[rev-vdW-DF2] MoCl₄* + H* → MoCl₃* + HCl* on Mo(110) predosed to 10.7 H per nm², 1.12 nm² cell (remark: this method missed its lab check on clean surfaces' barriers; it may split as it lands; the barrier may be too high, as the path starts above the reactants' lowest state; only an estimate, as no saddle converged): E_act vs. separately adsorbed reactants = 2.64 eV
[optB88-vdW//rev-vdW-DF2] cyclo[C(C(C)(CH₃))CHCHC(CH₂)CHCH]* + O* → cyclo[C(C(C)(CH₃))CHCHC(CH)CHCH]* + OH* on Ru(10-11) (remark: the same calculation in rev-vdW-DF2 missed its lab check): E_act vs. separately adsorbed reactants = 1.40 eV